{"formula": "CaWO4", "sg": "I41/a", "case": "W vacancy", "xc": "r²SCAN with HSE06 band edges", "unpaired-spin count for q = -4": 0.00, "unpaired-spin count for q = -6": 0.00}
{"formula": "monoclinic ZnTi(BO3)2", "sg": "P2_1/c, No. 14", "case": "V_Ti center", "xc": "r²SCAN with HSE06 band edges", "unpaired-spin count for q = +4": 2, "unpaired-spin count for q = +1": 1, "unpaired-spin count for q = 0": 0.00, "unpaired-spin count for q = -3": 1, "unpaired-spin count for q = -4": 0.00}